MACE-MPA-0 (machine-learned potential) gives Co7PtNi2 in P3m1 a formation energy of 0.04 eV/atom.
MACE-MPA-0 (machine-learned potential) gives CTAS (Ca$_3$Al$_3$Si$_2$TaO$_{14}$) a bulk modulus of 101 GPa.